DFT results

Within r2SCAN, BaMg2N2 (space group I4/mmm) is found to have a d_NN(Mg–N) of 2.11 Å and a d_NN(Ba–N) of 3.21 Å.
Ca2PdGe2 (space group C2/m) was studied in r2SCAN, where its d_NN(Pd–Ge) equals 2.54 Å, its shortest Ge–Ge bond length equals 2.55 Å and its d_NN(Ca–Ge) equals 3.07 Å.
TaRuRh2 (space group P4/mmm) was studied in r2SCAN, where its shortest Rh–Rh bond length equals 2.72 Å and its d_NN(Ta–Ru) equals 2.72 Å.
Within r2SCAN, Y5NbN6 (space group C2/m) is found to have a d_NN(Nb–N) of 2.25 Å and a d_NN(Y–N) of 2.38 Å.
Within r2SCAN, Sr2Ag7In12 (space group P-6) is found to have a d_NN(Ag–In) of 2.79 Å and a d_NN(Sr–Ag) of 3.42 Å.
Within r2SCAN, YAc(BO3)2 (space group C2/c) is found to have a d_NN(B–O) of 1.37 Å, a d_NN(Y–O) of 2.26 Å and a d_NN(Ac–O) of 2.56 Å.
Within r2SCAN+rVV10, Cs2CeTb2Se6 (space group C2/m) is found to have a d_NN(Ce–Se) of 2.86 Å, a d_NN(Tb–Se) of 2.88 Å and a d_NN(Cs–Se) of 3.60 Å.
CsCuHfTeSe2 (space group P21/m) was studied in r2SCAN+rVV10, where its d_NN(Cu–Se) equals 2.48 Å, its d_NN(Hf–Se) equals 2.59 Å, its d_NN(Cu–Te) equals 2.60 Å and its d_NN(Cs–Se) equals 3.56 Å.
Within r2SCAN, NaCuSc2Se4 (space group Cmcm) is found to have a d_NN(Cu–Se) of 2.39 Å, a d_NN(Sc–Se) of 2.69 Å and a d_NN(Na–Se) of 2.95 Å.
Within r2SCAN, Rb3MgF6 (space group I4/m) is found to have a d_NN(Mg–F) of 1.96 Å and a d_NN(Rb–F) of 2.69 Å.
Within r2SCAN, Heusler Ni2TiSn is found to have a d_NN(Ni–Sn) of 2.63 Å and a d_NN(Ni–Ti) of 2.63 Å.
FeCo2 (space group P-1) was studied in r2SCAN, where its shortest Co–Co bond length equals 2.41 Å and its d_NN(Fe–Co) equals 2.43 Å.